DFT results

Q: What does HSE give for rhombohedral Fr2LiMn3F12 (R-3, no. 148)?
A: The computed minimum direct band gap is 3.70 eV and the computed E_gap with SO coupling is 3.62 eV.

Q: What does GW (G₀W₀@r2SCAN) give for triclinic LiC5H3O2N4·2H2O (P1, no. 1)?
A: The computed band gap is 5.78 eV.